When Ni(CH3)Cl(a) + H(a) → NiCl(a) + CH4(a) on Ni2Al3(10-11) (Al-terminated) is calculated with rev-vdW-DF2 (remark: the saddle is only one stage's, and another may be higher; DFT didn't follow the whole path), the Ni-C distance in the transition state (breaking bond) is 2.04 Å, the C-H distance in the transition state (forming bond) is 1.62 Å, the magnitude of the transition state's imaginary frequency (rigid slab) is 938 cm-1, the net Bader charge on the adsorbate in the transition state is -2.07 e and the zero-point correction to the forward barrier is 0.03 eV.

When the reaction NiCp2* → Ni(Cp)* + (Cp)* on Ni/Si-terminated NiSi(111) precovered with 1.3 (Cp) per nm² (periodic surface cell of 1.54 square nanometres) is calculated with rev-vdW-DF2 (remark: the saddle is mainly another motion than the bond's breaking), the Ni-C distance in the transition state (breaking bond) is 1.97 Å, the magnitude of the transition state's imaginary frequency (rigid slab) is 124 cm-1, the net Bader charge on the adsorbate in the transition state is -0.60 e and the zero-point correction to the forward barrier is -0.11 eV.

When the surface reaction Ni(CH3C(CH2)CH3)(ads) → Ni(ads) + CH3C(CH2)CH3(ads) on NiAl(100) (Al termination) is calculated with rev-vdW-DF2 (remark: the barrier may be too low, as DFT didn't follow the whole path), the Ni-C distance in the transition state (breaking bond) is 3.48 Å, the magnitude of the transition state's imaginary frequency (rigid slab) is 144 cm-1, the net Bader charge on the adsorbate in the transition state is -3.14 e and the zero-point correction to the forward barrier is -0.09 eV.